PBEsol run on CuVO3 in Im-3 finished: DOS within ~0.4 eV of E_F = 0.552 states/eV per atom
MS-PBEl run on V2Ti3Si4 in P21/c finished: DOS within ~0.4 eV of E_F = 0.470 states/eV per atom
r2SCAN+D3(BJ) run on Pt4SSe6Te in P3m1, trigonal finished: DOS within ~0.4 eV of E_F = 0.248 states/eV per atom, shear modulus (VRH average) = 30.26 GPa, Young's modulus E in the Hill approximation = 74.65 GPa, c11 = 176.7 GPa, c12 = 56.44 GPa, c13 = 30.87 GPa
PBEsol run on Ni2GaS3 in Cc finished: DOS within ~0.4 eV of E_F = 0.757 states/eV per atom
LDA run on C4H2N2S4 in P21/c, monoclinic, at p = 4.5 GPa finished: DOS within ~0.4 eV of E_F = 0.209 states/eV per atom
r2SCAN run on Al3IrTa2 in P63/mmc, hexagonal finished: DOS within ~0.4 eV of E_F = 0.491 states/eV per atom
r2SCAN run on TiNbW2Al12 in Pmmm, +1% uniaxial strain along [100] finished: DOS within ~0.4 eV of E_F = 0.312 states/eV per atom, strain energy = 0.883 meV atom⁻¹, tension-positive uniaxial stress = 1.778 GPa
LDA run on Ta7Cu6 in R-3m finished: DOS within ~0.4 eV of E_F = 0.771 states/eV per atom
r2SCAN+D3(BJ) run on Pt3TaS3Se5 in P3m1, trigonal finished: DOS within ~0.4 eV of E_F = 0.302 states/eV per atom, shear modulus (VRH average) = 28.45 GPa, Young's modulus E in the Hill approximation = 70.51 GPa, c11 = 164.3 GPa, c12 = 49.22 GPa, c13 = 23.19 GPa
r2SCAN run on Zn4Au6NbTa in P4/mmm, tetragonal, at p = 15 GPa finished: DOS within ~0.4 eV of E_F = 0.372 states/eV per atom
PBEsol run on Ni8ZrHfAs4 in Cmmm, orthorhombic, under biaxial strain of +2% in the (100) plane, other dimensions fixed finished: DOS within ~0.4 eV of E_F = 0.745 states/eV per atom, strain energy = 13.32 meV atom⁻¹, avg. in-plane stress (+ = tension) = 8.030 GPa
SCAN run on AgRh2Ge in Fm-3m, cubic finished: DOS within ~0.4 eV of E_F = 0.483 states/eV per atom
PBEsol run on Co7Ag2Ru3 in P3m1, trigonal finished: DOS within ~0.4 eV of E_F = 0.984 states/eV per atom, spin polarization near E_F = -31.46 %, maximum local spin moment = 1.766 μ_B
PBEsol run on MoTaN2 in Pmm2, orthorhombic, Pmm2 atomic arrangement with 17% mixed pairs finished: DOS within ~0.4 eV of E_F = 0.348 states/eV per atom
r2SCAN run on SnTe2 in Pa-3, cubic, -3% (111) biaxial strain (remark: doubtful) finished: DOS within ~0.4 eV of E_F = 0.453 states/eV per atom
PBEsol run on Cd2GeSe4 in Aem2, orthorhombic (remark: doubtful: it relaxed to a cell whose proportions differ from the given one's by over 8%) finished: DOS within ~0.4 eV of E_F = 0.097 states/eV per atom, ΔE relative to the I-42m configuration = 49.13 meV atom⁻¹